DFT results

Q: What does optPBE-vdW give for CsCuSe (space group Cmcm)?
A: The formation energy is -0.8 eV/atom.

Q: What does PBEsol give for Pb4HgTeSe4 (space group I4/m)?
A: The formation energy is -0.4 eV/atom.